At the r2SCAN level, CuSrC (space group C2/m, No. 12) shows a volumetric mass density of 4.40 g cm⁻³, an atomization energy per atom of 4.46 eV/atom and a D(EF) of 0.413 per eV per atom.
According to r2SCAN+rVV10, PbHf2 (space group I4/mmm, No. 139) has a volumetric mass density of 14.11 g cm⁻³, an atomization energy per atom of 5.64 eV/atom and a D(EF) of 0.37 per eV per atom.
According to r2SCAN+rVV10, Ga2Zn2S5 (space group C2, No. 5) has a volumetric mass density of 3.89 g cm⁻³, a decomposition energy (negative if stable) of 20 meV atom⁻¹ and an atomization energy per atom of 3.65 eV/atom.
According to r2SCAN, Y2CaCF4 (space group R-3m, No. 166) has a volumetric mass density of 4.48 g cm⁻³, a decomposition energy (negative if stable) of 9 meV atom⁻¹ and an atomization energy per atom of 5.95 eV/atom.
According to r2SCAN+rVV10, Pb2EuAs2 (space group P-3m1, No. 164) has a volumetric mass density of 7.97 g cm⁻³, a decomposition energy (negative if stable) of 11 meV atom⁻¹, an atomization energy per atom of 3.63 eV/atom and a D(EF) of 0.14 per eV per atom.
According to r2SCAN, LuOCl (space group P4/nmm) has a volumetric mass density of 7.67 g cm⁻³, a decomposition energy (negative if stable) of 70 meV atom⁻¹ and an atomization energy per atom of 6.14 eV/atom.
According to r2SCAN, Ag3RhCl6 (space group R3) has a volumetric mass density of 4.53 g cm⁻³, a decomposition energy (negative if stable) of 31 meV atom⁻¹ and an atomization energy per atom of 2.89 eV/atom.
At the r2SCAN level, ordered Cd0.75Zn0.25 (space group P63/mmc, No. 194) shows a volumetric mass density of 8.24 g cm⁻³, a decomposition energy (negative if stable) of 55 meV atom⁻¹, an atomization energy per atom of 1.12 eV/atom and a D(EF) of 0.23 per eV per atom.
At the PBE level, Os3YB2 (space group P6/mmm, No. 191) shows a volumetric mass density of 13.97 g cm⁻³, a decomposition energy (negative if stable) of 60 meV atom⁻¹, an atomization energy per atom of 7.31 eV/atom and a D(EF) of 0.48 per eV per atom.
At the r2SCAN level, InNiLu2 (space group Cmcm, No. 63) shows a volumetric mass density of 9.90 g cm⁻³, a decomposition energy (negative if stable) of 51 meV atom⁻¹, an atomization energy per atom of 4.39 eV/atom and a D(EF) of 0.58 per eV per atom.
According to r2SCAN, Zr2CsTe3 (space group P-6m2, No. 187) has a volumetric mass density of 6.14 g cm⁻³, a decomposition energy (negative if stable) of 109 meV atom⁻¹, an atomization energy per atom of 4.20 eV/atom and a D(EF) of 0.30 per eV per atom.
According to r2SCAN, Al8U3Th (space group R3m, No. 160) has a volumetric mass density of 7.97 g cm⁻³, a decomposition energy (negative if stable) of 7 meV atom⁻¹, an atomization energy per atom of 4.59 eV/atom and a D(EF) of 0.67 per eV per atom.
According to r2SCAN, La2ON (space group I41/amd, No. 141) has a volumetric mass density of 7.18 g cm⁻³, a decomposition energy (negative if stable) of -70 meV atom⁻¹, an atomization energy per atom of 6.24 eV/atom and a D(EF) of 0.30 per eV per atom.
At the r2SCAN level, VCaNaO4 (space group Cmcm, No. 63) shows a volumetric mass density of 3.05 g cm⁻³ and an atomization energy per atom of 5.59 eV/atom.
According to r2SCAN, PdScSi (space group Pnma, No. 62) has a volumetric mass density of 6.01 g cm⁻³, a decomposition energy (negative if stable) of -24 meV atom⁻¹, an atomization energy per atom of 5.27 eV/atom and a D(EF) of 0.49 per eV per atom.
According to r2SCAN, Ac3Mg2NbO9 (space group P-3c1) has a volumetric mass density of 8.11 g cm⁻³, a decomposition energy (negative if stable) of -23 meV atom⁻¹ and an atomization energy per atom of 6.47 eV/atom.